Simulation summary

Crystal	Case	Method	Remark	Change in transition-state energy from the clean surface, with both energies relative to the gas [eV]
(CH<sub>3</sub>)<sub>3</sub>CNH<sub>2</sub>(ads) → CH<sub>3</sub>C(CH<sub>2</sub>)(CH<sub>3</sub>)NH<sub>2</sub>(ads) + H(ads) on Ru(0001) with 2.9 nm⁻² of preadsorbed trimethylenemethane	1.02 nm² cell, tmm: trimethylenemethane	RPBE//rev-vdW-DF2	it binds differently on the clean surface	2.39
reaction Ir(EtCp)(chd)* → Ir(cyclo[CH2CHCHCHCHCH])(EtCp)* + H* on Ir(111) precovered with 1.2 (EtCp) per nm²	1.61 nm² cell, chd: 1,3-cyclohexadiene	RPBE//rev-vdW-DF2	-	0.63
the reaction CH3CH2OH* → CH3CHOH* + H* on Mo(110) precovered with 8.9 Cl per nm²	1.12 nm² cell	r2SCAN+rVV10//rev-vdW-DF2	the same calculation in rev-vdW-DF2 missed its lab check on clean surfaces' barriers; the layer rearranges into a higher form than its reference, and a lower one may exist; only an estimate, as no saddle converged; it binds differently on the clean surface	1.57
dissociation of adsorbed H<sub>2</sub> into 2 adsorbed H on Rh(111) precovered with 1.9 hexafluoroacetylacetonate per nm²	1.57 nm² cell, hfac: hexafluoroacetylacetonate	RPBE//rev-vdW-DF2	the clean surface's cell may differ in width	0.21